Simulation summary

PBE run on 2H-SiC, started as wurtzite finished: energy difference ΔE with respect to the P3m1 phase = 2.68 meV per atom